First-principles data

When Zn2Sn2SSeTe2 (R3m) is calculated with GGA-PBEsol, the electronic density of states near the Fermi level (within about 0.2 eV) is 0.124 states/eV per atom.
We ran r²SCAN on trigonal Au4In3Sb3 (P3m1, #156) (ε_biax = -1% in the (0001) plane) and found that its strain component in the direction normal to (0001) is 1.186 %.
When orthorhombic SrCr2NiF8 (Cmmm, #65) is calculated with HISS, the total magnetic moment per atom is 0.8 Bohr magnetons per atom.
We ran TM on La2SbSe (R-3m) (remark: doubtful: it includes the strain energy of another functional's geometry) and found that its energy relative to the ordered P4/mmm structure is -13.72 meV atom⁻¹.
We ran WC on monoclinic Zr2W2N3 (C2/m, #12) (uniaxially strained by +1.6% along [100]) and found that its electronic density of states near the Fermi level (within about 0.2 eV) is 0.253 states/eV per atom.
We ran r²SCAN on perovskite LaLuO3 (ε_biax = -1.2% in the (100) plane) and found that its first-shell O bond distance (max.) is 2.522 Å and its strain component in the direction normal to (100) is 1.064 %.
When BaFeSb2O6 (R3) is calculated with HSE12s, the total magnetic moment per atom is 0.4 Bohr magnetons per atom.
When monoclinic SnSb2O6 (C2/c, #15) is calculated with mBEEF, the mean atomic volume is 13 Å^3/atom.
When cubic TiAuNiGa (F-43m, #216) (same cell size and shape as TiPdNiGa) is calculated with LAK, the computed energy band gap is 0.0 eV.
When Cu2InSn (Pmmn) (started as Pmmn) is calculated with r²SCAN, the heat of formation is 0.0 eV/atom.
We ran HSE on LiNbO3-type ZnSnO3 (ε_biax = +1.5% in the (11-20) plane) and found that its computed energy band gap is 2.9 eV. Measurements on unstrained ZnSnO3 (R3c) find a band gap of 3.4 eV.
When orthorhombic C26H18N4Ni (Cmc21, #36) (at 3 GPa) is calculated with TM, the CBM effective mass is 2.08 mₑ.